{"formula": "TiGeO4", "sg": "No. 47", "case": "-1% axial strain in the [100] direction", "xc": "GGA-PBE", "maximum first-shell bond length around germanium [Å]": 2.002, "average strain perpendicular to the loading direction [%]": 0.350}
{"formula": "TaWMo2Ge4Si4", "sg": "No. 44", "case": "external pressure of 5 GPa", "xc": "GGA-PBE", "maximum first-shell bond length around germanium [Å]": 2.742, "(V − V0)/V0 [%]": -2.606}
{"formula": "Ge2Si", "sg": "No. 31", "case": "-3% axial strain in the [001] direction", "xc": "DFT-LDA", "maximum first-shell bond length around germanium [Å]": 2.426, "average strain perpendicular to the loading direction [%]": 0.932}
{"formula": "HfGeW2O10", "sg": "Pmm2", "case": "-1% biaxial strain in the (001) plane", "xc": "GGA-PBEsol", "maximum first-shell bond length around germanium [Å]": 1.940, "strain perpendicular to the (001) plane [%]": 0.542}
{"formula": "Ru2GeSi", "sg": "P21", "case": "+0.5% biaxial strain in the (001) plane", "xc": "GGA-PBEsol", "maximum first-shell bond length around germanium [Å]": 2.992, "strain perpendicular to the (001) plane [%]": -0.564}
{"formula": "Ge8SSe7", "sg": "No. 6", "case": "under biaxial strain of +3% in the (001) plane", "xc": "rev-vdW-DF2", "maximum first-shell bond length around germanium [Å]": 2.635, "strain perpendicular to the (001) plane [%]": -1.206}
{"formula": "Pt2GeSi", "sg": "Pmma", "case": "+1.5% biaxial strain in the (001) plane", "xc": "GGA-PBE", "maximum first-shell bond length around germanium [Å]": 2.645, "strain perpendicular to the (001) plane [%]": -1.010}
{"formula": "GeSiO4", "sg": "No. 46", "xc": "GGA-PBE", "maximum first-shell bond length around germanium [Å]": 1.748}
{"formula": "La2Mn3Ir3Ge4", "sg": "No. 10", "case": "under biaxial strain of +0.75% in the (001) plane", "xc": "GGA-PBEsol", "maximum first-shell bond length around germanium [Å]": 2.539, "strain perpendicular to the (001) plane [%]": -0.563}
{"formula": "MoGe2", "sg": "Pnma", "case": "+1% uniaxial strain along [001]", "xc": "r²SCAN", "maximum first-shell bond length around germanium [Å]": 3.098, "average strain perpendicular to the loading direction [%]": -0.227}
{"formula": "CGeSi4", "sg": "No. 44", "xc": "GGA-PBEsol", "maximum first-shell bond length around germanium [Å]": 2.329}
{"formula": "GeSi2O6", "sg": "No. 21", "xc": "GGA-PBEsol", "maximum first-shell bond length around germanium [Å]": 1.733}